When CrCo₂Rh (I-4m2) is calculated with r2SCAN, the interband ε2 (0.5 eV) is 61, the interband ε2 (0.75 eV) is 48, the interband ε2 (1 eV) is 44, the interband ε2 (1.25 eV) is 44, the interband ε2 (1.5 eV) is 42 and the interband ε2 (2 eV) is 35.
We ran r2SCAN on CuHf2S4 (Fd-3m) and found that its interband ε2 (3 eV) is 5.6 and its interband ε2 (5 eV) is 6.0.
We ran r2SCAN on BaPd2AsP (I4/mmm) and found that its interband ε2 (0.5 eV) is 32, its interband ε2 (0.75 eV) is 19, its interband ε2 (1 eV) is 14, its interband ε2 (1.25 eV) is 15, its interband ε2 (1.5 eV) is 11 and its interband ε2 (2 eV) is 9.6.
We ran r2SCAN on La₂Pd₃ZnSn₄ (P-4m2) and found that its interband ε2 (0.5 eV) is 54, its interband ε2 (0.75 eV) is 29, its interband ε2 (1 eV) is 21, its interband ε2 (1.25 eV) is 16, its interband ε2 (1.5 eV) is 14 and its interband ε2 (2 eV) is 17.
When La₆ScZn₅ (Cmmm) is calculated with r2SCAN, the interband ε2 (0.5 eV) is 90, the interband ε2 (0.75 eV) is 50, the interband ε2 (1 eV) is 40, the interband ε2 (1.25 eV) is 36, the interband ε2 (1.5 eV) is 31 and the interband ε2 (2 eV) is 19.
When Mg₂Ni₃In₂ (R-3m) is calculated with r2SCAN, the interband ε2 (0.5 eV) is 38, the interband ε2 (0.75 eV) is 57, the interband ε2 (1 eV) is 38, the interband ε2 (1.25 eV) is 24, the interband ε2 (1.5 eV) is 19 and the interband ε2 (2 eV) is 11.
When La₃Ni₂Zn₇ (R-3m) is calculated with r2SCAN, the interband ε2 (3 eV) is 11 and the interband ε2 (5 eV) is 5.2.
When Mg₇Ag₅In (Imm2) is calculated with r2SCAN, the interband ε2 (0.5 eV) is 175, the interband ε2 (0.75 eV) is 133, the interband ε2 (1 eV) is 77, the interband ε2 (1.25 eV) is 56, the interband ε2 (1.5 eV) is 31 and the interband ε2 (2 eV) is 15.
We ran r2SCAN on CaMgCu₁₀ (Pmmm) and found that its interband ε2 (3 eV) is 7.6 and its interband ε2 (5 eV) is 3.8.
When MoPt₂Si₃ (Pmc2₁) is calculated with r2SCAN, the interband ε2 (0.5 eV) is 20, the interband ε2 (0.75 eV) is 8.8, the interband ε2 (1 eV) is 7.4, the interband ε2 (1.25 eV) is 7.8, the interband ε2 (1.5 eV) is 12 and the interband ε2 (2 eV) is 18.
When Y₂Pt₄Al₃ (Cmce) is calculated with r2SCAN, the interband ε2 (3 eV) is 11 and the interband ε2 (5 eV) is 8.3.
When Li₂AgZnF₈ (Cmmm) is calculated with r2SCAN, the interband ε2 (0.5 eV) is 0.14, the interband ε2 (0.75 eV) is 2.3, the interband ε2 (1 eV) is 1.6, the interband ε2 (1.25 eV) is 0.58, the interband ε2 (1.5 eV) is 1.1 and the interband ε2 (2 eV) is 2.9.
When MgHf₄Te₈ (R-3m) is calculated with r2SCAN+rVV10, the interband ε2 (3 eV) is 4.2 and the interband ε2 (5 eV) is 11.
When Ba₅P₉ (Fdd2) is calculated with r2SCAN+rVV10, the interband ε2 (0.5 eV) is 7.5, the interband ε2 (0.75 eV) is 2.2, the interband ε2 (1 eV) is 0.97, the interband ε2 (1.25 eV) is 3.1, the interband ε2 (1.5 eV) is 5.0 and the interband ε2 (2 eV) is 3.2.
When ScAu2Zn3 (P6/mmm) is calculated with r2SCAN, the interband ε2 (3 eV) is 15 and the interband ε2 (5 eV) is 7.6.
When LaPt6Ge3Si (P-6m2) is calculated with r2SCAN, the interband ε2 (0.5 eV) is 49, the interband ε2 (0.75 eV) is 47, the interband ε2 (1 eV) is 42, the interband ε2 (1.25 eV) is 26, the interband ε2 (1.5 eV) is 21 and the interband ε2 (2 eV) is 17.
When Zr₂ZnGa₂ (Fdd2) is calculated with r2SCAN, the interband ε2 (3 eV) is 13 and the interband ε2 (5 eV) is 13.
When Fe₃Rh₄Zn (R-3m) is calculated with r2SCAN, the interband ε2 (0.5 eV) is 9.2, the interband ε2 (0.75 eV) is 9.4, the interband ε2 (1 eV) is 25, the interband ε2 (1.25 eV) is 36, the interband ε2 (1.5 eV) is 39 and the interband ε2 (2 eV) is 29.
When CaLaNi₈C₂ (P6/mmm) is calculated with r2SCAN, the interband ε2 (3 eV) is 12 and the interband ε2 (5 eV) is 7.4.
When La₂Ni₃Sb₄ (P-4m2) is calculated with r2SCAN, the interband ε2 (0.5 eV) is 34, the interband ε2 (0.75 eV) is 32, the interband ε2 (1 eV) is 27, the interband ε2 (1.25 eV) is 21, the interband ε2 (1.5 eV) is 19 and the interband ε2 (2 eV) is 14.
We ran r2SCAN on CaAu₃In₃ (Pmmn) and found that its interband ε2 (3 eV) is 10 and its interband ε2 (5 eV) is 3.9.
When Sc₄Au₅Al (P4/mmm) is calculated with r2SCAN, the interband ε2 (3 eV) is 8.1 and the interband ε2 (5 eV) is 7.8.
When Y₂RhGe₃ (Pmm2) is calculated with r2SCAN, the interband ε2 (0.5 eV) is 56, the interband ε2 (0.75 eV) is 31, the interband ε2 (1 eV) is 30, the interband ε2 (1.25 eV) is 26, the interband ε2 (1.5 eV) is 24 and the interband ε2 (2 eV) is 19.
We ran r2SCAN on WPt5 (P-62m) and found that its interband ε2 (3 eV) is 22 and its interband ε2 (5 eV) is 9.1.